Calculated properties

amorphous InGaZnO4 (a-InGaZnO4), Ga atom (bonded to 5 O at 1.81 to 2.05 Å), defect-free, quenched sample 3
functional: r2SCAN with semicore states
remark: such values missed their lab check; a learned potential made the glass
quadrupole interaction constant C_Q of the ⁷¹Ga nucleus: 18.9 MHz

amorphous SiO2 surface with an OH density of 4.1 nm⁻², reaction O-[C3H9Si]* + Ru(acac)3 → O-Ru(acac)2* + [C3H9Si]acac (Ru(acac)3 = tris(acetylacetonato)ruthenium) at a full inhibitor layer of (dimethylamino)trimethylsilane (bound by SiMe3(NMe2) + H* → SiC3H9* + C2H7N; 2.8 per nm²), 1.45 nm² cell
functional: optB88-vdW//r2SCAN+rVV10
remark: not checked against measurements; from a constrained structure, not a true saddle; one patch of a glass that a learned potential made; the slab has a lower form
transition-state energy relative to the separated reactants: 2.88 eV